amorphous-phase Hf₂Si₂O₅N₂, reaction Si-O + H2O → Si-OH + H-O of one molecule with one Si-O bond, at one 1.64 Å bond picked for a low transition state, with the attacked Si bonded to 3 O and 1 N, and the leaving O to 1 Si and 2 Hf at angles of 90° and 138° to the bond | transition-state theory on r2SCAN+rVV10 (remark: not checked against measurements; a learned potential made the glass; other bonds change too; the search is unsure in glasses with a metal; the attacked bond doesn't fully break; no tunnelling or back reaction) | log10 of the rate per bond in s⁻¹ (in equilibrium with the gas at 1 bar, 400 °C) 6.1 | log10 of the rate per bond in s⁻¹ (in equilibrium with the gas at 1 bar, 900 °C) 5.7